DFT results

Crystal	System	Functional	Remark	Result
a-InGaZnO₄ obtained at a quenching rate of 270 K ps⁻¹	Zn atom (bonded to 4 O; to 3 O without the defect; 3.82 Å from the defect) at interstitial H (charge -1; as H on metal; nearest metals Zn at 1.6 Å, Zn at 1.8 Å, In at 2.7 Å, Zn at 3.2 Å and Zn at 3.6 Å)	LAK on r²SCAN geometries	such values missed their lab check; a learned potential made the glass; the structure isn't a minimum in HSE06; usually not the lowest form at this charge	quadrupole coupling C_Q of ⁶⁷Zn 47.3 MHz
amorphous InGaZnO_x (In/Ga/Zn molar ratio 2/2/1)	Zn atom (bonded to 5 O at 1.96 to 2.23 Å), quenched sample no. 2, free of defects	r²SCAN with semicore states	such values missed their lab check; a learned potential made the glass	quadrupole coupling C_Q of ⁶⁷Zn 12.1 MHz
amorphous InGaZnO_x (In/Ga/Zn molar ratio 5/1/3)	Zn atom (bonded to 4 O; 3.14 Å from the defect) at interstitial H (charge -1; as a hydroxyl; nearest metals Ga at 2.4 Å, Ga at 2.5 Å, In at 2.6 Å, Zn at 3.0 Å and In at 3.1 Å)	HSE06 on r²SCAN geometries	such values missed their lab check; a learned potential made the glass; it may ionize in a larger cell; metals trap two of the electrons, and in HSE06 such forms are almost never as stable as charge +1; includes a lasting rearrangement of the glass	quadrupole coupling C_Q of ⁶⁷Zn 11.8 MHz
amorphous In-Ga-Zn oxide (In:Ga:Zn = 5:1:6)	Zn atom (bonded to 4 O; 3.80 Å from the defect) at interstitial H (charge -1; as H on metal; nearest metals Zn at 1.6 Å, In at 2.0 Å, Zn at 3.0 Å, Ga at 3.1 Å and Zn at 3.2 Å)	LAK on r²SCAN geometries	such values missed their lab check; a learned potential made the glass; usually not the lowest form at this charge	quadrupole coupling C_Q of ⁶⁷Zn -12.8 MHz
amorphous InGaZnO_x (In/Ga/Zn molar ratio 2/1/1)	Zn atom (bonded to 4 O; 3.56 Å from the defect) at an O vacancy (charge +2; the missing O was bonded to 2 In, 1 Ga and 1 Zn; nearest metals Zn at 2.2 Å, Ga at 2.4 Å, In at 2.4 Å, In at 2.6 Å and Zn at 3.5 Å)	r2SCAN	such values missed their lab check; a learned potential made the glass	quadrupole coupling C_Q of ⁶⁷Zn -19.3 MHz; field-gradient asymmetry η 0.56
amorphous In-Ga-Zn oxide (In:Ga:Zn = 1:1:4)	Zn atom (bonded to 3 O; to 4 O without the defect; 1.70 Å from the defect) at an O vacancy (charge 0; the missing O was bonded to 1 Ga and 2 Zn; nearest metals Ga at 1.5 Å, Zn at 1.7 Å, Zn at 1.7 Å, Zn at 3.4 Å and Zn at 3.4 Å)	HSE06 on r²SCAN geometries	such values missed their lab check; a learned potential made the glass	quadrupole coupling C_Q of ⁶⁷Zn -20.9 MHz
non-crystalline In-Zn oxide of metal composition In:Zn = 1:3	Zn atom (bonded to 4 O; 3.57 Å from the defect) at an O vacancy holding two H (charge 0; as two H on metals; the missing O was bonded to 1 In and 3 Zn; nearest metals Zn at 2.1 Å, Zn at 2.1 Å, Zn at 2.3 Å, In at 2.3 Å and Zn at 3.2 Å)	LAK on r²SCAN geometries	such values missed their lab check; a learned potential made the glass; the sign means little, as η is near 1	quadrupole coupling C_Q of ⁶⁷Zn -14.2 MHz
amorphous In-Ga-Zn oxide (In:Ga:Zn = 1:3:6)	Zn atom (bonded to 4 O at 1.92 to 2.00 Å), defect-free, quenched sample 1	r²SCAN with semicore states	such values missed their lab check; a learned potential made the glass; the sign means little, as η is near 1	quadrupole coupling C_Q of ⁶⁷Zn -11.2 MHz
amorphous InGaZnO_x (In/Ga/Zn molar ratio 1/3/2)	Zn atom (bonded to 5 O; 2.90 Å from the defect) at an O vacancy holding one H (charge +1; as H on metal; the missing O was bonded to 1 In and 3 Ga; nearest metals Ga at 1.6 Å, Ga at 2.3 Å, In at 2.4 Å, Ga at 2.5 Å and Ga at 3.1 Å)	r2SCAN	such values missed their lab check; a learned potential made the glass	quadrupole coupling C_Q of ⁶⁷Zn -18.2 MHz; field-gradient asymmetry η 0.34
amorphous InGaZnO_x (In/Ga/Zn molar ratio 4/1/1)	Zn atom (bonded to 4 O; 2.31 Å from the defect) at interstitial H (charge +1; as a hydroxyl; nearest metals Zn at 2.2 Å, Zn at 2.3 Å, In at 2.7 Å, In at 2.7 Å and In at 2.8 Å)	LAK on r²SCAN geometries	such values missed their lab check; a learned potential made the glass; includes a lasting rearrangement of the glass; the sign means little, as η is near 1	quadrupole coupling C_Q of ⁶⁷Zn -17.2 MHz
amorphous InGaZnO_x (In/Ga/Zn molar ratio 2/1/3)	Zn atom (bonded to 4 O; to 3 O without the defect; 3.04 Å from the defect) at an O vacancy (charge 0; the missing O was bonded to 2 In, 1 Ga and 1 Zn; nearest metals In at 1.9 Å, In at 2.2 Å, Ga at 2.4 Å, Zn at 3.0 Å and Zn at 3.4 Å)	r2SCAN	such values missed their lab check; a learned potential made the glass; includes a lasting rearrangement of the glass	quadrupole coupling C_Q of ⁶⁷Zn -28.2 MHz; field-gradient asymmetry η 0.74
amorphous In-Ga-Zn oxide (In:Ga:Zn = 3:1:2)	Zn atom (bonded to 4 O; 2.42 Å from the defect) at interstitial H (charge -1; as a hydroxyl; nearest metals Zn at 2.4 Å, Zn at 2.4 Å, Zn at 2.5 Å, In at 2.8 Å and In at 2.9 Å)	r2SCAN	such values missed their lab check; a learned potential made the glass; metals trap two of the electrons, and in HSE06 such forms are almost never as stable as charge +1	quadrupole coupling C_Q of ⁶⁷Zn 21.2 MHz; field-gradient asymmetry η 0.43
amorphous InGaZnO_x (In/Ga/Zn molar ratio 1/1/2)	Zn atom (bonded to 4 O; 2.59 Å from the defect) at interstitial H (charge +1; as a hydroxyl; nearest metals Ga at 2.4 Å, Zn at 2.5 Å, Zn at 2.6 Å, Zn at 2.8 Å and Ga at 2.9 Å)	LAK on r²SCAN geometries	such values missed their lab check; a learned potential made the glass	quadrupole coupling C_Q of ⁶⁷Zn -18.2 MHz
non-crystalline Ga-Zn oxide of metal composition Ga:Zn = 1:5	Zn atom (bonded to 4 O at 1.88 to 2.23 Å), quenched sample no. 2, free of defects	r2SCAN	such values missed their lab check; a learned potential made the glass	quadrupole coupling C_Q of ⁶⁷Zn -30.4 MHz; field-gradient asymmetry η 0.56
non-crystalline In-Zn oxide of metal composition In:Zn = 1:5	Zn atom (bonded to 4 O at 1.95 to 2.05 Å), quenched sample no. 2, free of defects	r²SCAN with semicore states	such values missed their lab check; a learned potential made the glass	quadrupole coupling C_Q of ⁶⁷Zn 23.0 MHz